DFT results

Compound & Symmetry & Theory & Result & experiment \\
\hline
ZnCrF4 & P21/c & r2SCAN+U & density 4.41 g/cm³; energy above competing phases 40 meV/atom & - \\
SrTiInSi2 & Cmc21 & r2SCAN & density 4.37 g/cm³; energy above competing phases 254 meV/atom; cohesive energy 4.02 eV/atom; states at Fermi level 0.48 per eV per atom & - \\
Mo$_7$C$_2$ & I4/mmm, tetragonal & r2SCAN & density 9.44 g/cm³; energy above competing phases 183 meV/atom; cohesive energy 5.98 eV/atom; states at Fermi level 0.55 per eV per atom & - \\
Y$_2$TaO$_5$ & P4$_2$/m, tetragonal & r2SCAN & density 6.67 g/cm³; energy above competing phases 94 meV/atom; cohesive energy 7.31 eV/atom & - \\
CuWNO$_6$ & P1, triclinic & r2SCAN+rVV10 & density 5.74 g/cm³; energy above competing phases 70 meV/atom; cohesive energy 5.07 eV/atom & - \\
Co2IrO4 & Pmn21 & r2SCAN+U & density 7.87 g/cm³; energy above competing phases 33 meV/atom; states at Fermi level 0.22 per eV per atom & - \\
ScIn3S6 & R3 & r2SCAN+rVV10 & density 4.43 g/cm³; energy above competing phases 29 meV/atom; cohesive energy 4.17 eV/atom & - \\
Cu2ZnO4 & Fd-3m & r2SCAN+U & density 6.02 g/cm³; energy above competing phases 38 meV/atom & - \\
Ba$_2$Sm$_2$Mn$_4$O$_{11}$ & Ibam, orthorhombic & r2SCAN & density 6.82 g/cm³; energy above competing phases -6 meV/atom & - \\
Cs$_3$RbPb$_2$Sn$_2$ & Cc, monoclinic & r2SCAN+rVV10 & density 5.03 g/cm³; energy above competing phases 23 meV/atom; cohesive energy 2.43 eV/atom & - \\
MoSeF$_7$ & P$\bar{1}$, triclinic & r2SCAN+U+rVV10 & density 3.69 g/cm³; energy above competing phases 30 meV/atom & - \\
TiIr$_3$O$_8$ & P2, monoclinic & PBEsol & density 10.04 g/cm³; energy above competing phases 101 meV/atom; states at Fermi level 0.61 per eV per atom & - \\
In$_2$Ge & P2$_1$/m, monoclinic & r2SCAN & density 6.59 g/cm³; cohesive energy 2.87 eV/atom; states at Fermi level 0.33 per eV per atom & - \\
YInHfTe5 & P21/m & r2SCAN & density 5.85 g/cm³; energy above competing phases 31 meV/atom; cohesive energy 4.04 eV/atom & - \\
WS2 & Pnma & r2SCAN & density 7.08 g/cm³; energy above competing phases 174 meV/atom; cohesive energy 5.35 eV/atom; states at Fermi level 0.35 per eV per atom & WS2 (C7, P63/mmc): density 7.5 g/cm³; WS2 (P63/mmc): cohesive energy 5.78 eV per atom \\
MnGaO2(BO3) & P21/c & r2SCAN+U & density 5.05 g/cm³ & - \\
TiWC$_2$ & R$\bar{3}$m, rhombohedral & r2SCAN & density 10.42 g/cm³; energy above competing phases 110 meV/atom; cohesive energy 7.47 eV/atom; states at Fermi level 0.29 per eV per atom & - \\
Ta$_2$Zn$_4$N & P3, trigonal & r2SCAN & density 10.95 g/cm³; energy above competing phases 73 meV/atom; cohesive energy 4.19 eV/atom; states at Fermi level 0.26 per eV per atom & - \\
Ta2Ir5Si & Cmc21 & r2SCAN & density 18.84 g/cm³; energy above competing phases 188 meV/atom; cohesive energy 7.62 eV/atom; states at Fermi level 0.65 per eV per atom & - \\
CuRuO$_4$ & Cmmm, orthorhombic & r2SCAN+rVV10 & density 6.35 g/cm³; cohesive energy 4.61 eV/atom; states at Fermi level 0.11 per eV per atom & - \\
Cu$_4$WSe$_5$ & I4/mmm, tetragonal & r2SCAN+rVV10 & density 7.35 g/cm³; energy above competing phases 260 meV/atom; cohesive energy 3.90 eV/atom; states at Fermi level 0.55 per eV per atom & - \\
TiCo$_5$Bi & P3, trigonal & r2SCAN & density 9.29 g/cm³; energy above competing phases 68 meV/atom; cohesive energy 4.42 eV/atom; states at Fermi level 0.45 per eV per atom & - \\
CrAgGe$_2$ & C2/m, monoclinic & r2SCAN & density 7.60 g/cm³; energy above competing phases 76 meV/atom; cohesive energy 3.46 eV/atom; states at Fermi level 0.21 per eV per atom & - \\
CrNi$_2$Ga$_2$ & P2/m, monoclinic & r2SCAN & density 7.52 g/cm³; energy above competing phases 43 meV/atom; cohesive energy 3.97 eV/atom; states at Fermi level 0.38 per eV per atom & - \\